reaction MoBr4(g) + 2 chd(g) → Mo(s) + 2 C6H6(g) + 4 HBr(g), chd: 1,3-cyclohexadiene | ωB97M-V with measured sublimation enthalpies (remark: this method missed its lab check) | enthalpy of reaction at 298 K -0.80 eV
a rearranged form of bare β-Ga2O3(010), after adsorbing 0.7 HCl per nm², 1.37 nm² cell | r²SCAN+rVV10 (remark: a rebuilt layer, which a real surface needn't reach) | ⟨q_Bader⟩ before modification, surface Ga sites taking up 1 added Cl 1.96 e | mean net atomic charge (Bader) after modification, surface Ga with 1 added Cl neighbours 1.93 e | avg. Ga-O back bond length, surface before modification, intact bonds, surface Ga with 1 added Cl 1.934 Å | mean d(Ga–O) of intact back bonds, post-modification, surface Ga with 1 added Cl 1.934 Å
gas-phase ligand-exchange reaction SnCl4 + SiH2Cl2 → SnHCl3 + SiHCl3 | ωB97M-V//ωB97X-D3(BJ) (remark: not checked against measurements) | activation enthalpy at 298 K relative to the separated reactants on the singlet surface 131.4 kJ mol⁻¹
alpha-quartz SiO2 in P3221, vacancy of O, net spin 1 μB at charge +1 and 0 μB at charge 0, in a metastable form at charge 0 | r²SCAN + one-dimensional multiphonon theory with HSE06 coupling (remark: one charge is never the lowest (negative U); from an extrapolated curve; other routes probably dominate; such values missed their lab check badly, and real capture can be far faster) | electron capture cross section by direct multiphonon emission at 300 K for the defect in charge state +1 2.2e-14 cm²
polar o-phase (Pca21) HfO2 (110) film with 7 layers of metal ions and vacuum on both sides, polar axis c, bare | HSE06 on r²SCAN+rVV10 geometries (remark: this method missed its lab check; the k-mesh can miss a band edge) | ionisation energy from the bulk band edge (face with the higher vacuum level) 7.05 eV | bulk-based ionization potential (IP) of the surface with lower E_vac 6.93 eV
hydrogenated a-SiCN containing 21 atom % H (Si46N32C26H28 supercell), one Xe atom, at one cell's lowest site, centred 2.56 Å from the nearest atom of the undisturbed glass, closest contact Xe to H 2.65 Å | PBE0-D3(BJ) on r²SCAN+rVV10 geometries (remark: not checked against measurements; the glass is a bond-switching model) | E(host + dissolved gas) − E(host) − E(free gas) -0.46 eV
polar orthorhombic (Pca21) Hf0.5Zr0.5O2 with Ca on 3.12% of the cation sites and compensating vacancies on 1.56% of the O sites, (111) film at +2% biaxial strain, one quasi-random Zr16Hf15CaO63 cell, uniform polarization reversal through the tetragonal structure | GGA-PBEsol (remark: the same calculation in r2SCAN+rVV10 missed its lab check; the tetragonal structure is no minimum here, so the path may pass by others; real films switch at far lower fields) | intrinsic coercive field from max. dE/dP along the path, forward switching 8.1 MV/cm | ideal coercive field from the steepest point of the switching energy profile, backward 5.0 MV/cm
an O vacancy in amorphous In-Ga-Zn oxide (In:Ga:Zn = 1:4:1), 174-atom sample no. 4 | HSE06 (relaxed in HSE06) + transition-state theory with r²SCAN prefactors (remark: a learned potential made the glass; not checked against measurements) | log10 of the defect diffusivity in cm²/s, charge +2, 100 °C -15.0 | log10 of the defect diffusivity in cm²/s, charge +2, 200 °C -12.0 | log10 of the defect diffusivity in cm²/s, charge +2, 300 °C -10.1 | log10 of the defect diffusivity in cm²/s, charge +2, 400 °C -8.8
gaseous SiHFBr, name: bromofluorosilyl radical | binary-encounter-Bethe (BEB) theory on Hartree-Fock orbitals with an ωB97M-V threshold (remark: not checked against measurements) | total electron impact ionisation cross-section at 10 eV 0.118 Å² | total electron impact ionisation cross-section at 12 eV 0.356 Å² | total electron impact ionisation cross-section at 15 eV 1.38 Å² | total electron impact ionisation cross-section at 20 eV 3.13 Å² | total electron impact ionisation cross-section at 30 eV 5.63 Å² | total electron impact ionisation cross-section at 50 eV 7.53 Å²
wurtzite AlN with 16.7% In and 16.7% Y on the cation sublattice, stress-free, one quasi-random Al32In8Y8N48 cell | r²SCAN+rVV10 | mean atomic charge of Al from Bader analysis 2.49 e | mean atomic charge of In from Bader analysis 1.51 e | mean atomic charge of Y from Bader analysis 1.97 e | mean atomic charge of N from Bader analysis -2.24 e
SiCl4/GaP(110) adsorption system with a bare substrate, coverage 0.80 per nm², intact | r²SCAN+rVV10 (remark: this method missed its lab check; at best metastable, as a reacted form is lower in r2SCAN+rVV10) | adsorption energy (negative if bound) -0.50 eV
gaseous Ta(NEt2)2, name: bis(diethylamido)tantalum | ωB97M-V//ωB97X-D3(BJ) | spin multiplicity of the ground state 2